Computed values

Compound, Symmetry, Case, Functional, Calculated minimum direct band gap [eV]
hafnium platinum nickel germanide Hf₂PtNiGe₂, P4̄m2, "+2% biaxial strain in (001), no Poisson relaxation", r2SCAN0, 1.666